Within r2SCAN + spin-orbit coupling, Sr3Ni2O5 [Immm] is found to have a r2SCAN+SOC band gap of 0.00 eV. NaCaTaS4 [P21/m] was studied in r2SCAN + spin-orbit coupling, where its r2SCAN+SOC band gap equals 2.52 eV. RbLiZn2O3 [P42/mnm] was studied in r2SCAN + spin-orbit coupling, where its r2SCAN+SOC band gap equals 2.53 eV. SiS2 [Pna21] was studied in r2SCAN + spin-orbit coupling, where its r2SCAN+SOC band gap equals 3.50 eV. C16H28Cl2F6P2Pd [P-1] was studied in r2SCAN + spin-orbit coupling, where its r2SCAN+SOC band gap equals 2.74 eV. Within r2SCAN + spin-orbit coupling, NaRhF4 [P21/c] is found to have a r2SCAN+SOC band gap of 1.35 eV. Within r2SCAN + spin-orbit coupling, RaAtF [P4/nmm] is found to have a r2SCAN+SOC band gap of 3.05 eV. Within r2SCAN + spin-orbit coupling, Rb2PdSb2 [Cmcm] is found to have a r2SCAN+SOC band gap of 0.94 eV. CaCuN [P42/mmc] was studied in r2SCAN + spin-orbit coupling, where its r2SCAN+SOC band gap equals 0.47 eV. C12H9ClN2O2Ru [P-1] was studied in r2SCAN + spin-orbit coupling, where its r2SCAN+SOC band gap equals 2.53 eV. CsGeF5 [Imma] was studied in r2SCAN + spin-orbit coupling, where its r2SCAN+SOC band gap equals 6.42 eV. Within r2SCAN + spin-orbit coupling, BaYCuS3 [P21/m] is found to have a r2SCAN+SOC band gap of 0.96 eV. Within r2SCAN + spin-orbit coupling, RbTlCuCl5 [C2/c] is found to have a r2SCAN+SOC band gap of 0.23 eV. Mg2PdO4 [Cmmm] was studied in r2SCAN + spin-orbit coupling, where its r2SCAN+SOC band gap equals 1.99 eV. Within r2SCAN + spin-orbit coupling, CsPb2NpO6 [R3] is found to have a r2SCAN+SOC band gap of 0.64 eV. Within r2SCAN + spin-orbit coupling, Ge2P2Se6 [Pc] is found to have a r2SCAN+SOC band gap of 1.72 eV.